bare Co(0001) slab, Cl atom (bonded to 3 Co of the surface; one of 2 alike) of reacted SOCl2 (split into S (on Co), O (on Co) and 2 × Cl (on Co)), coverage 1.19 per nm² | RPBE ΔSCF on r2SCAN+rVV10 geometries (remark: not checked against measurements; other products may be lower) | ΔBE(Cl 2p3/2) vs. Cl bonded to S in SOCl$_{2}$(g) (adsorbate-free surface work function Φ added) -2.92 eV